{"formula": "YZrNi₄Ga₂", "sg": "P6̄m2", "xc": "r2SCAN meta-GGA", "reflectance (450 nm) [%]": 48, "reflectance (550 nm) [%]": 48, "reflectance (633 nm) [%]": 49, "reflectance (650 nm) [%]": 51}
{"formula": "SrAg₁₀Zn₂", "sg": "Fmmm", "xc": "r2SCAN meta-GGA", "reflectance (450 nm) [%]": 79, "reflectance (550 nm) [%]": 83, "reflectance (633 nm) [%]": 85, "reflectance (650 nm) [%]": 85}
{"formula": "CaCu₂Si₂", "sg": "P4/nmm", "xc": "r2SCAN meta-GGA", "reflectance (450 nm) [%]": 38, "reflectance (550 nm) [%]": 50, "reflectance (633 nm) [%]": 56, "reflectance (650 nm) [%]": 59}
{"formula": "La3Mg2Ag", "sg": "P4/mmm", "xc": "r2SCAN meta-GGA", "reflectance (450 nm) [%]": 52, "reflectance (550 nm) [%]": 53, "reflectance (633 nm) [%]": 60, "reflectance (650 nm) [%]": 61}
{"formula": "CaLaCu₂", "sg": "Amm2", "xc": "r2SCAN meta-GGA", "reflectance (450 nm) [%]": 47, "reflectance (550 nm) [%]": 53, "reflectance (633 nm) [%]": 59, "reflectance (650 nm) [%]": 61}
{"formula": "Ba₂Pd₂Ga", "sg": "Immm", "xc": "r2SCAN meta-GGA", "reflectance (450 nm) [%]": 41, "reflectance (550 nm) [%]": 50, "reflectance (633 nm) [%]": 54, "reflectance (650 nm) [%]": 54}
{"formula": "AuSbTeO₆", "sg": "P3̄1c", "xc": "r2SCAN meta-GGA", "reflectance (450 nm) [%]": 10, "reflectance (550 nm) [%]": 14, "reflectance (633 nm) [%]": 14, "reflectance (650 nm) [%]": 14}
{"formula": "La₈Au₂In", "sg": "C2/m", "xc": "r2SCAN meta-GGA", "reflectance (450 nm) [%]": 61, "reflectance (550 nm) [%]": 67, "reflectance (633 nm) [%]": 66, "reflectance (650 nm) [%]": 66}
{"formula": "ScAg8In2", "sg": "C2/m", "xc": "r2SCAN meta-GGA", "reflectance (450 nm) [%]": 69, "reflectance (550 nm) [%]": 70, "reflectance (633 nm) [%]": 70, "reflectance (650 nm) [%]": 70}
{"formula": "PtZnSn", "sg": "Pnma", "xc": "r2SCAN meta-GGA", "reflectance (450 nm) [%]": 42, "reflectance (550 nm) [%]": 67, "reflectance (633 nm) [%]": 78, "reflectance (650 nm) [%]": 79}
{"formula": "Ag₂AuZnGa", "sg": "P2₁/m", "xc": "r2SCAN meta-GGA", "reflectance (450 nm) [%]": 70, "reflectance (550 nm) [%]": 69, "reflectance (633 nm) [%]": 69, "reflectance (650 nm) [%]": 70}
{"formula": "MoIrZn₂", "sg": "P4mm", "xc": "r2SCAN meta-GGA", "reflectance (450 nm) [%]": 55, "reflectance (550 nm) [%]": 55, "reflectance (633 nm) [%]": 54, "reflectance (650 nm) [%]": 54}
{"formula": "Sc₂Pd₂In", "sg": "Immm", "xc": "r2SCAN meta-GGA", "reflectance (450 nm) [%]": 42, "reflectance (550 nm) [%]": 45, "reflectance (633 nm) [%]": 50, "reflectance (650 nm) [%]": 51}
{"formula": "SrHf₄S₈", "sg": "C2/m", "xc": "r²SCAN+rVV10", "reflectance (450 nm) [%]": 31, "reflectance (550 nm) [%]": 18, "reflectance (633 nm) [%]": 13, "reflectance (650 nm) [%]": 12}
{"formula": "SrLaPd", "sg": "Cmcm", "xc": "r²SCAN+rVV10", "reflectance (450 nm) [%]": 42, "reflectance (550 nm) [%]": 48, "reflectance (633 nm) [%]": 55, "reflectance (650 nm) [%]": 56}
{"formula": "Sc₂Cu₃Al", "sg": "P6₃/mmc", "xc": "r2SCAN meta-GGA", "reflectance (450 nm) [%]": 51, "reflectance (550 nm) [%]": 60, "reflectance (633 nm) [%]": 58, "reflectance (650 nm) [%]": 59}
{"formula": "Ag6GaSn", "sg": "P4/mmm", "xc": "r2SCAN meta-GGA", "reflectance (450 nm) [%]": 56, "reflectance (550 nm) [%]": 81, "reflectance (633 nm) [%]": 89, "reflectance (650 nm) [%]": 89}
{"formula": "Y17Al12", "sg": "I-43m", "xc": "r2SCAN meta-GGA", "reflectance (450 nm) [%]": 55, "reflectance (550 nm) [%]": 58, "reflectance (633 nm) [%]": 58, "reflectance (650 nm) [%]": 59}
{"formula": "AuInSn₂", "sg": "Cmcm", "xc": "r2SCAN meta-GGA", "reflectance (450 nm) [%]": 79, "reflectance (550 nm) [%]": 79, "reflectance (633 nm) [%]": 79, "reflectance (650 nm) [%]": 79}
{"formula": "CoIrAl2", "sg": "P4/mmm", "xc": "r2SCAN meta-GGA", "reflectance (450 nm) [%]": 44, "reflectance (550 nm) [%]": 49, "reflectance (633 nm) [%]": 50, "reflectance (650 nm) [%]": 49}
{"formula": "Zr₅Si₂Se₂", "sg": "Cmce", "xc": "r2SCAN meta-GGA", "reflectance (450 nm) [%]": 43, "reflectance (550 nm) [%]": 50, "reflectance (633 nm) [%]": 51, "reflectance (650 nm) [%]": 52}
{"formula": "LaY₂In₉", "sg": "P4/mmm", "xc": "r2SCAN meta-GGA", "reflectance (450 nm) [%]": 70, "reflectance (550 nm) [%]": 72, "reflectance (633 nm) [%]": 73, "reflectance (650 nm) [%]": 72}
{"formula": "YSc2Mg8", "sg": "C2/m", "xc": "r2SCAN meta-GGA", "reflectance (450 nm) [%]": 62, "reflectance (550 nm) [%]": 66, "reflectance (633 nm) [%]": 66, "reflectance (650 nm) [%]": 66}
{"formula": "Ti₃Ir₄In", "sg": "P4/mmm", "xc": "r2SCAN meta-GGA", "reflectance (450 nm) [%]": 58, "reflectance (550 nm) [%]": 56, "reflectance (633 nm) [%]": 50, "reflectance (650 nm) [%]": 50}